Computed values

According to r2SCAN+rVV10, a free-standing (110) slab of tetragonal (P42/nmc) Hf$_{0.5}$Zr$_{0.5}$O$_{2}$ with 6 cation layers (indexed on a 3.6 × 3.6 × 5.2 Å cell, Hf and Zr in alternate planes, with 1 × (O replaced by 2 Cl) on each face per 26 Å² cell) (remark: not checked against measurements; the film left that phase as it relaxed, and what it became depends on the search) has an interplanar spacing of cation planes 1 and 2, indexed from the surface with the higher vacuum energy level of 2.683 Å, an interplanar spacing of cation planes 2 and 3, indexed from the surface with the higher vacuum energy level of 2.648 Å, an interplanar spacing of cation planes 3 and 4, indexed from the surface with the higher vacuum energy level of 2.645 Å, an interplanar spacing of cation planes 4 and 5, indexed from the surface with the higher vacuum energy level of 2.647 Å and an interplanar spacing of cation planes 5 and 6, indexed from the surface with the higher vacuum energy level of 2.671 Å.
At the HSE06 level, near-interfacial H_i defect in an a-ZrO$_{2}$/a-Al$_{2}$O$_{3}$ stack (4.2 Å into the amorphous ZrO2 from interface 2, bonded to 1 O at charge +1, bonded to 2 Zr at charge -2) (remark: one site in one model; a metastable level; the H stays a proton, with its electrons on the stack's own atoms; this method missed its lab check; includes rebonding) shows an energy of the vertical -1 → 0 charge transition level measured from the valence band edge of amorphous ZrO$_{2}$ of 0.10 eV, an energy gained by relaxing the defect in charge state 0 from the geometry of charge state -1 of 2.45 eV and a total mass-weighted displacement, 0/-1 of 10.5 amu^½ Å.
According to HSE06 on r2SCAN geometries, an O atom (bonded to 1 In and 3 Ga at 1.93 to 2.25 Å) in amorphous In-Ga-O with In:Ga = 1:1 (defect-free, quenched sample 6) (remark: such values missed their lab check; a learned potential made the glass) has a C_Q(¹⁷O) of -3.15 MHz.
According to PBE0-D3(BJ)//ωB97X-D3(BJ), the gas-phase proton-transfer reaction W(CH$_{3}$O)$_{2}$Cl$_{3}$ + CH$_{3}$OH → W(CH$_{3}$O)$_{3}$Cl$_{2}$ + HCl (remark: the same calculation in ωB97M-V missed its lab check on transition metals' reaction enthalpies; strong spin-orbit coupling is left out) has a Δ$_{r}$H(298 K) of 12.0 kJ mol⁻¹.
At the rev-vdW-DF2 level, dissociation of Ir(acac)(CO)$_{2}$* into Ir(CO)$_{2}$* and acac* on Ir(111) holding 11.2 Al adatoms per nm² (1.61 nm² cell, acac: acetylacetonate) (remark: this method missed its lab check on clean surfaces' barriers; the surface itself rearranges; the layer rearranges into a higher form than its reference, and a lower one may exist; the search may have missed a lower arrangement of the layer; no saddle was found on the path; it binds differently on the clean surface) shows a change in peak energy of the proposed reaction pathway from the clean surface, both referenced to the gas phase of -1.99 eV.
At the HSE06-D3(BJ)//r2SCAN+rVV10 level, the etch step *AlF2 + *O + HF(g) + H2O(g) → *AlF2-F + *O-H + H2O(g), where F is shared with Al (HF splitting its H-F bond over AlF2 and O, with H2O as the proton's relay) on amorphous Al2O3 with 7.2 F per nm² (at a site with one Al that starts bonded to F at 1.65, F at 1.72, O at 1.79 and O at 1.82 Å, 1.11 nm² cell) (remark: not checked against measurements; a higher saddle may lie on the way; one patch of a glass that a learned potential made; one site of one small amorphous model; other bonds change too; the barrier may be largely the molecule's release from another site; the molecule first splits at other atoms; the saddle covers only a later part of the step; the saddle covers only part of the step; the surface is metastable, as it has a lower form) shows a reverse activation energy from an intermediate of 0.49 eV.
According to r2SCAN+rVV10 on rescaled PBEsol geometries, the ledge along [3$\bar{3}$1] on the (110)-oriented surface of molybdenum silicide MoSi$_{2}$ (C11b structure, unreconstructed, one layer high) (remark: this method missed its lab check) has an isolated-step energy per unit length (extrapolated from terrace widths of 3.4 to 10.2 Å) of 136.7 meV/Å.
At the B3LYP-D4/C-PCM level, rupture of the Si-O bond in Si(OH)$_{3}$-OC(O)CH$_{3}$, a deposited SiO$_{2}$ cluster model, by H$_{3}$PO$_{4}$ (aq) (3 further explicit waters, etchant at 1 mol/L, associative path) (remark: this method missed its lab check) shows a Gibbs free energy rise ΔG (25 °C, between the two barrier-defining points of ωB97M-V) of 37.4 kJ mol⁻¹.